Computed values

## Ta6C3N in R3, (0001) surface, half a layer of C termination above 3 Ta, C and C
r2SCAN results
WF: 5.00 eV

## tuite (Ca3(PO4)2), (0001) surface, Ca termination above 3 O, from the bulk band edges
r2SCAN results
CBM depth below vacuum: -1.46 eV

## Dy3CuGeSe7 in P6_3, Cu-on-Dy antisite, optimal growth conditions for forming the defect
r2SCAN with HSE06 band edges results
remark: further charges may be stable
formation energy (EF = Eg/2): 1.39 eV

## CaHfTi2O7 in P-1, Li incorporated on the Ca sublattice, 2i site, fractional coordinates 0.0, 0.25, 0.01, growth regime where this defect forms most readily
r2SCAN with HSE06 band edges results
formation energy (EF = Eg/2): 0.69 eV

## LaFe2AsN in Cmcm, neutral N vacancy defect, nitrogen-rich environment
r2SCAN results
formation enthalpy: 3.09 eV

## ordered Hf0.5Ti0.5O2 in P2/c, (10-1) surface, O termination above HfTiO2, from the bulk band edges
r2SCAN results
ionization energy: 6.75 eV

## β-NaGaO2, C incorporated on the O sublattice, 4a (0.04, 0.59, 0.36)
HSE06 results
remark: further charges may be stable
E(0/−) - E_VBM: 3.95 eV
E_CBM - E(0/−): 0.70 eV

## CuNbTe2 in P2_1/m, (10-1) surface, 2 Te termination above Nb
r2SCAN results
average surface stress (fxx + fyy)/2 (positive in tension): 1.1 N/m

## Nb2Si in Pnma, (001) surface, ending in Nb over Si
r2SCAN results
WF: 4.28 eV

## RbDyS2 in R-3m, Fe on Dy's site, in the growth that favours it most
r2SCAN+rVV10 with HSE06 band edges results
defect formation energy at the valence band maximum (q = +3): 1.33 eV
defect formation energy at the valence band maximum (q = +2): 1.09 eV
defect formation energy at the valence band maximum (q = +1): 1.24 eV
defect formation energy at the valence band maximum (q = 0): 1.61 eV
defect formation energy at the valence band maximum (q = -1): 3.45 eV
defect formation energy at the valence band maximum (q = -2): 6.72 eV

## Ga0.208In1.792O3 in R-3c, random mixed crystal
r2SCAN results
average In–O bond length: 2.19 angstrom
average Ga–O bond length: 2.06 angstrom

## Ti3SnO8 in Immm, neutral Ti vacancy defect, 4f position, fractional coordinates 0.25, 0.5, 0, Ti-rich chemical potential
r2SCAN results
formation enthalpy: 14.16 eV

## C3H8Cl5N2NaO2Os in P-1, (100) surface, Cl (out of H2ClO) termination above H2O (out of H2ClO) and Cl, from the bulk band edges
HSE06 results
CBM depth below vacuum: 5.40 eV

## α-PbO2-type GeO2, C incorporated on the O sublattice
HSE06 results
remark: further charges may be stable
E(+/0) - E_VBM: 2.17 eV
E_CBM - E(+/0): 1.81 eV
E(0/−) - E_VBM: 3.23 eV
E_CBM - E(0/−): 0.75 eV

## ordered Ba0.5Sr0.5Zn in R3m
r2SCAN+rVV10 results
magnetic moment per atom: 0.03 μ_B/atom

## triclinic CaGe2O5, Ca vacancy defect, optimal growth conditions for forming the defect
r2SCAN with HSE06 band edges results
formation energy (EF = Eg/2): 2.27 eV